r2SCAN+D3(BJ) gives MoWRe2S4Te4 (space group No. 8) a mean Mo–neighbor distance (6 nearest neighbors) of 2.486 Å and a mean W–neighbor distance (6 nearest neighbors) of 2.520 Å.
DFT-LDA predicts that the (11-20) surface of RbZnP (space group No. 194) (film 8.1 angstroms in thickness) has a VBM depth below vacuum of 3.51 eV.
DFT (r2SCAN) gives Zn substituting for In (site 1 of 3) in AuInBi (space group P3m1) (1 in 12) a density of states N(E) averaged over approximately EF ± 0.4 eV of 0.377 states/eV per atom.
DFT (r2SCAN) predicts that the (010) surface of TlHgCl3 (space group Pnma) (8.6 Å film) has a VBM depth below vacuum of 6.93 eV.
DFT (PBEsol) predicts that the (10-10) surface of LaPdIn (space group No. 189) (film 13.1 angstroms in thickness) has a density of states N(E) averaged over approximately EF ± 0.2 eV of 0.822 states/eV per atom.
DFT (r2SCAN) predicts that a (001) slab of ScPdGa (around 8 angstroms thick, outermost gallium swapped out for aluminum) has an electron work function of 4.29 eV.
hybrid DFT (HSE06) predicts that neutral oxygen at an interstitial site in Pb4Sn3Te7 (space group No. 2) (28-atom simulation cell) has a calculated max. energy gap near EF of 0.627 eV and a calculated highest occupied to lowest unoccupied eigenvalue gap of 0.000 eV.
MEAM (force field) gives MnFe3 (space group No. 123) a volume per atom of 11.8 Å³ per atom.
hybrid DFT (HSE06) predicts that Au substituting for Pt (site 2 of 3) in BaPt2P3 (space group P21/c) (1 in 8) has a calculated highest occupied to lowest unoccupied eigenvalue gap of 0.000 eV.
PET-OMat-S (machine-learned potential) gives a neutral Ga vacancy in LaY2Ga6 (space group P-31m) (27-atom cell, from the pure elements) a ΔEf of 1.63 eV.
DFT (r2SCAN) predicts that a neutral Mn-on-Ni antisite in MnFe4Co2Ni (space group I4/mmm) (32-atom cell, from the pure elements) has a ΔEf of 0.52 eV.
DFT (r2SCAN) predicts that neutral oxygen at an interstitial site in Ti2Mo6CN3 (space group No. 5) (36-atom simulation cell) has a density of states N(E) averaged over approximately EF ± 0.4 eV of 0.450 states/eV per atom.